Computed values

Crystal & Symmetry & Functional & Atomic volume [A^3/atom] \\
\hline
SrRu2Te5 & P21/c & DFT-r2SCAN & 27.4 \\
YCoGe & P4/nmm & DFT-r2SCAN & 18.6 \\